Relaxed structures from a DFT study of the aqueous cleavage of the Si-N bond of Si(NHSiH3)2(NH2)-NH2 (a cluster model of silicon nitride) by F⁻ with NH4⁺; 3 further explicit waters, its parts already together

They can include metastable forms and fragments. Learned potentials proposed many of the starting structures.

The reactants' complex (1 F, 22 H, 5 N, 3 O and 3 Si atoms, singlet), relaxed in B3LYP-D4 in a continuum of water:
34
pbc="F F F"
N -0.429 -1.94 0.731
Si -1.051 -0.319 0.719
N -2.701 -0.147 1.205
Si -3.351 0.704 2.561
N -0.959 0.288 -0.879
Si -2.169 1.208 -1.696
N -0.023 0.55 1.811
F 1.749 0.256 -1.998
N 2.139 -1.994 -0.643
O 2.367 1.258 0.378
O 1.172 1.33 -4.292
O 3.989 -0.761 1.226
H -0.942 -2.603 0.147
H -0.308 -2.366 1.652
H -3.387 -0.684 0.671
H -2.831 2.094 2.615
H -3.023 0.069 3.867
H -4.828 0.738 2.42
H -0.041 0.242 -1.344
H -2.544 2.458 -0.983
H -3.423 0.437 -1.903
H -1.629 1.583 -3.029
H 0.278 0.07 2.66
H -0.289 1.505 2.051
H 1.24 -2.071 -0.102
H 2.914 -1.779 0.012
H 2.329 -2.863 -1.149
H 2.035 -1.18 -1.307
H 2.16 0.963 -0.546
H 1.555 1.019 0.892
H 1.386 0.919 -3.41
H 0.236 1.568 -4.227
H 4.9 -0.601 0.939
H 3.482 0.048 0.949

The products' complex (1 F, 22 H, 5 N, 3 O and 3 Si atoms, singlet), relaxed in B3LYP-D4 in a continuum of water:
34
pbc="F F F"
N -0.053 1.412 -0.748
Si 0.15 0.759 1.068
N -1.193 1.724 1.605
Si -1.834 1.791 3.204
N -0.025 -0.883 0.53
Si -0.033 -2.292 1.522
N -2.82 0.808 -1.534
F 0.38 0.189 2.705
N 1.418 -2.865 -2.18
O 1.584 -0.189 -2.671
O 1.692 1.465 1.071
O 3.502 0.91 -0.983
H 0.135 2.415 -0.818
H -3.06 -0.053 -1.036
H -1.697 2.28 0.918
H -0.878 2.321 4.212
H -2.997 2.721 3.165
H -2.328 0.484 3.71
H -0.166 -1.057 -0.462
H 1.252 -2.539 2.229
H -1.108 -2.295 2.55
H -0.273 -3.455 0.623
H -3.015 0.636 -2.523
H -3.49 1.517 -1.225
H 1.752 -3.442 -2.955
H 0.467 -3.177 -1.972
H -1.03 1.251 -1.092
H 1.989 -3.108 -1.367
H 1.513 -1.188 -2.524
H 1.635 -0.063 -3.63
H 2.898 0.509 -1.648
H 2.16 1.344 1.91
H 0.574 0.942 -1.419
H 2.902 1.129 -0.236

An intermediate (1 F, 22 H, 5 N, 3 O and 3 Si atoms, singlet), relaxed in B3LYP-D4 in a continuum of water:
34
pbc="F F F"
N 0.474 2.019 -1.481
Si -0.247 0.442 -1.183
N -1.761 -0.015 -1.915
Si -1.956 -0.863 -3.402
N 0.581 -0.629 -0.092
Si 1.766 -1.804 -0.504
N -1.226 1.234 0.364
F 0.62 -0.246 -2.525
N -1.311 -1.972 2.52
O 0.927 -0.661 3.413
O 0.791 1.93 2.42
O 2.598 2.192 0.306
H 1.682 -1.148 3.05
H -1.117 -2.491 1.66
H -2.629 0.21 -1.433
H -3.419 -1.045 -3.612
H -1.426 -0.133 -4.584
H -1.335 -2.215 -3.409
H 0.419 -0.532 0.907
H 2.191 -2.456 0.766
H 1.26 -2.874 -1.406
H 2.988 -1.242 -1.14
H 1.871 2.152 -0.385
H -1.843 0.551 0.813
H -1.708 -2.639 3.185
H -2.053 -1.305 2.295
H -1.819 2.025 0.097
H 0.884 1.01 2.762
H 0.114 -1.169 3.097
H 0.853 2.147 -2.418
H -0.579 1.571 1.101
H 1.498 2.028 1.741
H 2.976 3.081 0.226
H -0.064 2.849 -1.236

An intermediate (1 F, 22 H, 5 N, 3 O and 3 Si atoms, singlet), relaxed in B3LYP-D4 in a continuum of water:
34
pbc="F F F"
N 1.182 -0.521 -1.255
Si -0.5 0.371 -0.724
N 0.292 1.921 -0.734
Si -0.406 3.424 -0.268
N -0.547 -0.586 0.737
Si -1.88 -0.699 1.823
N -1.272 -0.282 -2.164
F -1.996 1.132 -0.249
N 1.64 1.238 2.414
O -1.974 -2.909 -1.636
O 3.386 0.292 0.541
O 0.663 -3.484 -1.109
H 1.966 -0.304 -0.612
H 1.556 2.255 2.459
H 1.285 1.959 -0.954
H -1.534 3.857 -1.134
H 0.662 4.456 -0.38
H -0.899 3.449 1.136
H 0.174 -1.291 0.878
H -1.532 -1.739 2.831
H -3.155 -1.117 1.18
H -2.149 0.562 2.563
H 1.494 -0.239 -2.189
H -2.124 0.198 -2.451
H 1.707 0.902 3.377
H 0.765 -3.723 -0.175
H 0.766 0.875 2.022
H 2.804 0.644 1.287
H -1.786 -1.934 -1.796
H -0.31 -3.357 -1.232
H -0.696 -0.439 -2.99
H 3.893 -0.433 0.935
H 1.079 -1.549 -1.27
H -2.554 -2.929 -0.86
